Task: estimate the r²SCAN+rVV10 result for a free-standing (100) film of 6 cation layers cut from antipolar orthorhombic (Pbca) HfO2 (indexed on a 10.0 × 5.2 × 5.0 Å cell, at +3% biaxial strain, bare) (remark: not checked against measurements).
Answer: in-plane stress along the cell's 5.19 Å edge (of the equally strained bulk crystal, positive if tensile) 12.28 GPa, in-plane stress perpendicular to the cell's 5.19 Å edge (of the equally strained bulk crystal, positive if tensile) 13.20 GPa and in-plane shear stress magnitude along the cell's 5.19 Å edge (of the equally strained bulk crystal) 0.00 GPa